Calculations on a defect pair of F incorporated on the O sublattice and Nb incorporated on the Hf sublattice in monoclinic HfO2 (charge -1, spin 1/2, on the O site with 3 Hf at a mean 2.08 Å, about C1 symmetry, nucleus: Nb with 6 O at 2.10 to 2.28 Å and 1 F at 2.24 Å, part of the defect and with the most spin) with r2SCAN on HSE06 geometries (remark: transition-metal guests' couplings missed their lab check; this charge is never the stable one; the orbital term is left out, and may be large; in a test radical the isotropic part was over 25% off the all-electron value) yield an anisotropic hyperfine constant b of ⁹³Nb (A∥ = a + 2b) of -65.9 MHz.
Calculations on a defect pair of Cl incorporated on the O sublattice and Nb incorporated on the Zr sublattice in monoclinic ZrO2 (charge +1, spin 1/2, on the O site with 3 Zr at a mean 2.09 Å, about C1 symmetry, nucleus: Nb with 6 O at 2.03 to 2.20 Å and 1 Cl at 2.37 Å, part of the defect and with the most spin) with PBEsol on HSE06 geometries (remark: transition-metal guests' couplings missed their lab check; the orbital term is left out, and may be large) yield an anisotropic hyperfine constant b of ⁹³Nb (A∥ = a + 2b) of -70.8 MHz.